First-principles data

Q: What does r2SCAN give for AlNbO4 [I41md]?
A: The Al–O nearest-neighbor distance is 1.87 Å and the Nb–O nearest-neighbor distance is 1.92 Å.

Q: What does r2SCAN give for NaLiCu2F8 [I422, #97]?
A: The Cu–F nearest-neighbor distance is 1.76 Å, the Li–F nearest-neighbor distance is 2.26 Å and the Na–F nearest-neighbor distance is 2.34 Å.

Task: estimate the r2SCAN result for the 189Os Mössbauer parameters of Na3OsO4(OH)2 [P21/m, #11].
Answer: Os IS (vs. 189Ir source) -2.07 mm/s

Task: estimate the r2SCAN result for LaY2Pd2 [P4/mbm, #127].
Answer: intraband plasma frequency 2.83 eV, Fermi velocity vF (rms) 2.59 ×10⁵ m/s, bulk resistivity × electron mean free path 17.1 ×10⁻¹⁶ Ω m², smallest principal plasma frequency 2.61 eV, largest principal plasma frequency 3.23 eV and ρ × λ (best axis) 13.7 ×10⁻¹⁶ Ω m²

Q: What does r2SCAN+rVV10 give for K3Na3CaI8 [R-3m]?
A: The cell volume per atom is 39.5 Å3/atom.

Task: estimate the r2SCAN+rVV10 result for NiRhSe4 [P2/m, #10].
Answer: absorption cross section per unit volume of a small sphere in water from 400 to 700 nm 17 μm²/μm³ and absorption cross section per unit volume of a small sphere in water from 700 to 1350 nm 4.7 μm²/μm³

Task: estimate the r2SCAN result for LaPd2ZnGa [I-4m2, #119].
Answer: bare conduction-electron plasma energy Ep 5.46 eV, minimum unscreened ħω_p over polarizations 3.85 eV, lowest plasmon excitation energy 12.33 eV, localized surface plasmon resonance quality factor −ε1/ε2 at 633 nm 0.82, total solar absorptance of an opaque surface 33 % and light transmittance τv of a 10 nm layer 38 %

Task: estimate the r2SCAN result for Eu2H3I [P-3m1].
Answer: principal component of the electric field gradient at the europium site 6.86 ×10²¹ V/m², asymmetry parameter η of the Eu EFG tensor 0.00, unsigned quadrupole coupling constant (QCC) of Eu 150 MHz, max. NQR freq. (Eu) 44.9 MHz, principal component of the electric field gradient at the iodine site 11.8 ×10²¹ V/m² and asymmetry parameter η of the I EFG tensor 0.00

Task: estimate the r2SCAN result for CuAu4Sn [Pmmm, #47].
Answer: mean Bader effective charge QB of Cu 0.42 e, mean Bader effective charge QB of Au -0.25 e and mean Bader effective charge QB of Sn 0.58 e

Q: What does r2SCAN+U give for manganese metatitanate [Cmcm, #63]?
A: The mean Bader effective charge QB of Mn is 1.56 e, the mean Bader effective charge QB of Ti is 2.29 e and the mean Bader effective charge QB of O is -1.28 e.

Q: What does r2SCAN give for Sc2MgPt2 [Immm, #71]?
A: The mean Bader effective charge QB of Sc is 1.60 e, the mean Bader effective charge QB of Mg is 1.51 e and the mean Bader effective charge QB of Pt is -2.36 e.

Q: What does r2SCAN give for LuRu3B2 [P6/mmm, #191]?
A: The elastic shear modulus is 114 GPa, the E-modulus is 296 GPa, the ν is 0.30, the volumetric mass density is 10.8 g/cc, the bulk modulus −V(∂P/∂V) is 244 GPa and the universal anisotropy index A^U is 0.19.

Task: estimate the r2SCAN result for Ni3Pt2Ga8 [Cmmm, #65].
Answer: average Bader volume of Ni 13.2 Å³, average Bader volume of Pt 22.8 Å³ and average Bader volume of Ga 13.9 Å³

Task: estimate the r2SCAN+U result for LiCaUF8 [I-4, #82].
Answer: K/G 4.29, P-wave velocity VP 3.58 km/s, transverse acoustic velocity 1.51 km/s, average sound velocity 1.71 km/s, TD 213 K and minimum lattice thermal conductivity κ_min 0.65 W/(m·K)

Task: estimate the r2SCAN+rVV10 result for C40H24N2Ni2O10 [P-1, #2].
Answer: principal component of the electric field gradient at the nitrogen site -6.24 ×10²¹ V/m², asymmetry parameter η of the N EFG tensor 0.20, unsigned quadrupole coupling constant (QCC) of N 3.08 MHz, max. NQR freq. (N) 2.47 MHz, principal component of the electric field gradient at the nickel site 7.10 ×10²¹ V/m² and asymmetry parameter η of the Ni EFG tensor 0.13

Task: estimate the r2SCAN result for W2Ru5AlB2 [P4/mbm, #127].
Answer: interband contribution to ε2 at 3 eV 23 and interband contribution to ε2 at 5 eV 16

Q: What does r2SCAN give for CaNiCuSi2 [I-4m2]?
A: The λ_dip (reflectance) is 500 nm and the reflectance at the dip minimum is 35 %.

Q: What does r2SCAN give for TiFe4Ga3 [Pmmm, #47]?
A: The number of electrons in occupied 4p states per Ga atom is 2.6 and the EF-referenced center of mass of the occupied Ga 4p partial DOS is -4.08 eV.

Q: What does r2SCAN give for Sc2ZrZn3 [P-3m1] (remark: With all its spins parallel, the crystal lies 11 meV per spin above this order in r2SCAN, which is far less than in the model. So its spins don't follow the model, and none of these values can be relied on)?
A: The average spin moment ms per Zr site including the moments it induces is 0.72 Bohr magnetons.

Task: estimate the r2SCAN result for YIrSb [Pnma, #62].
Answer: average Bader volume of Y 15.2 Å³, average Bader volume of Ir 26.1 Å³ and average Bader volume of Sb 22.4 Å³

Task: estimate the r2SCAN result for Rb2Ga3 [I4/mmm].
Answer: mean Bader effective charge QB of Rb 0.70 e and mean Bader effective charge QB of Ga -0.47 e

Task: estimate the r2SCAN result for Ti2Pd3In [P-3m1, #164].
Answer: λ_dip (reflectance) 480 nm and reflectance at the dip minimum 40 %

Q: What does r2SCAN shifted to the HSE06 gap give for Na[B(OH)3][B3O3F2(OH)2] [P-1, #2]?
A: The direct-transition absorption onset at α = 1 × 10⁴ cm⁻¹ is 8.76 eV, the calculated blueshift of the absorption onset from the bandgap is 0.62 eV, the direct-transition absorption onset at α = 10 × 10⁴ cm⁻¹ is 9.90 eV, the α_dir(589 nm) is 0.00 per μm and the ideal PCE at 0.5 μm absorber thickness (direct transitions only) is 0.0 %.

Task: estimate the r2SCAN result for Y2MgIn9 [P4/mmm, #123].
Answer: real permittivity ε′ at 633 nm -27 and ε″(633 nm) 25